Simulation summary

## Pd5GeSb (space group P63cm, No. 185)
r²SCAN results
density: 10.74 g/cm³
energy above competing phases: 33 meV/atom
cohesive energy: 4.28 eV/atom
states at Fermi level: 0.48 per eV per atom

## Mn4RhS8 (space group C2/m, No. 12)
r²SCAN results
bulk modulus: 59 GPa